Simulation summary

CuGaI3Br [P1] / r2SCAN+rVV10 / rms displacement at 298 K (I, a) 0.145 Å / rms displacement at 298 K (I, b) 0.157 Å / rms displacement at 298 K (I, c) 0.157 Å / rms displacement at 298 K (Br, a) 0.167 Å / rms displacement at 298 K (Br, b) 0.148 Å / rms displacement at 298 K (Br, c) 0.134 Å
Sr2ScGaS5 (strontium scandium gallium sulfide) [Cmc21] / DFT-r2SCAN / rms displacement at 298 K (Sr, a) 0.085 Å / rms displacement at 298 K (Sr, b) 0.114 Å / rms displacement at 298 K (Sr, c) 0.110 Å / rms displacement at 298 K (Sc, a) 0.084 Å / rms displacement at 298 K (Sc, b) 0.092 Å / rms displacement at 298 K (Sc, c) 0.093 Å